First-principles data

* YCoGeH2 (space group P-6m2): r²SCAN+rVV10 net spin moment 0.00 μB/atom
* Cr1 Ga2 O8 Re1 (space group #65): r2SCAN (remark: the magnetic order is undecided) net spin moment 0.00 μB/atom
* Co2 N1 P2 Sr1 (space group #139): r2SCAN (remark: the magnetic order is undecided) net spin moment 0.09 μB/atom
* F4 Na1 Y1 (space group #123): r2SCAN net spin moment 0.00 μB/atom
* Mo1 O4 Zn1 (space group #215): r²SCAN+D4 net spin moment 0.00 μB/atom
* Tl3NbSe4 (space group I-43m): r²SCAN+rVV10 net spin moment 0.00 μB/atom
* F6 Na1 Rb2 Y1 (space group #87): r²SCAN+rVV10 net spin moment 0.00 μB/atom
* Li1 O2 Tb1 (space group #62): HSE06 (remark: 4f moments left out) net spin moment 0.00 μB/atom